{"formula": "WMoS4", "case": "2D slab, +3.2% uniaxial strain along a shortest lattice vector, other dimensions held", "xc": "PBEsol", "EA [eV]": 4.29}
{"formula": "LiLa4VO8", "sg": "Cmmm, #65", "xc": "r2SCAN", "maximum local spin moment [Bohr magnetons]": 1.720}